According to r2SCAN, cubic Ti2Ni in Fd-3m (uniaxially strained by +2.4% along [001], zero transverse strain) has an electronic DOS in a window of about ±0.4 eV centered on the Fermi energy of 1.315 states/eV per atom.